compound	space group	case	functional	result
CdP4Si2Zn	I-4	-	PBEsol, with HSE06's band energies	acoustic phonons' share of the electrons' resistance, to the nearest 5% 25 %; momentum relaxation time of electrons 110 fs; electron mobility from full matrix elements, along the best axis 600 cm²/(V s); size of the Seebeck coefficient with 10¹⁸ electrons per cm³, by that model 340 μV/K; electrons' density-of-states mass on HSE06's bands 0.46 mₑ; electron mobility in the basal plane, where the crystal is tetragonal, trigonal or hexagonal 590 cm²/(V s)
AgGaSe4Zn2	I-42m	-	PBEsol, with HSE06's band energies	acoustic phonons' share of the electrons' resistance, to the nearest 5% 0.00 %; momentum relaxation time of electrons 77 fs; electron mobility from full matrix elements, along the best axis 1000 cm²/(V s); size of the Seebeck coefficient with 10¹⁸ electrons per cm³, by that model 210 μV/K; electrons' density-of-states mass on HSE06's bands 0.13 mₑ; acoustic phonons' share of the holes' resistance, to the nearest 5% 5 %
CdIn2S4	Fd-3m	-	PBEsol, with HSE06's band energies	acoustic phonons' share of the electrons' resistance, to the nearest 5% 0.00 %; momentum relaxation time of electrons 48 fs; electron mobility from full matrix elements, along the best axis 550 cm²/(V s); size of the Seebeck coefficient with 10¹⁸ electrons per cm³, by that model 210 μV/K; electrons' density-of-states mass on HSE06's bands 0.15 mₑ; weighted electron mobility, the mobility times the density-of-states mass to the power 3/2 31 cm²/(V s)
Bi2OSe2	P4/nmm	-	PBEsol, with HSE06's band energies	acoustic phonons' share of the electrons' resistance, to the nearest 5% 0.00 %; momentum relaxation time of electrons 25 fs; electron mobility from full matrix elements, along the best axis 530 cm²/(V s); size of the Seebeck coefficient with 10¹⁸ electrons per cm³, by that model 410 μV/K; electrons' density-of-states mass on HSE06's bands 0.82 mₑ; electron mobility in the basal plane 530 cm²/(V s)
BaBrI	Pnma	-	PBEsol, with HSE06's band energies	acoustic phonons' share of the electrons' resistance, to the nearest 5% 0.00 %; momentum relaxation time of electrons 7 fs; electron mobility from full matrix elements, along the best axis 24 cm²/(V s); size of the Seebeck coefficient with 10¹⁸ electrons per cm³, by that model 410 μV/K; electrons' density-of-states mass on HSE06's bands 0.52 mₑ; acoustic phonons' share of the holes' resistance, to the nearest 5% 0.00 %
Hg2CdZnS4	I-42m	-	PBEsol, with HSE06's band energies	acoustic phonons' share of the electrons' resistance, to the nearest 5% 0.00 %; momentum relaxation time of electrons 57 fs; electron mobility from full matrix elements, along the best axis 740 cm²/(V s); size of the Seebeck coefficient with 10¹⁸ electrons per cm³, by that model 210 μV/K; electrons' density-of-states mass on HSE06's bands 0.13 mₑ; electron mobility in the basal plane, where the crystal is tetragonal, trigonal or hexagonal 740 cm²/(V s)
BeP2Si	I-42d	carriers: electrons	PBEsol, with HSE06's band energies	acoustic phonons' share of the electrons' resistance, to the nearest 5% 35 %; electrons' density-of-states mass on HSE06's bands 0.90 mₑ
BeMgP4Si2	I-4	-	PBEsol, with HSE06's band energies	acoustic phonons' share of the electrons' resistance, to the nearest 5% 20 %; momentum relaxation time of electrons 150 fs; electron mobility from full matrix elements, along the best axis 860 cm²/(V s); size of the Seebeck coefficient with 10¹⁸ electrons per cm³, by that model 320 μV/K; electrons' density-of-states mass on HSE06's bands 0.39 mₑ; electron mobility in the basal plane, where the crystal is tetragonal, trigonal or hexagonal 860 cm²/(V s)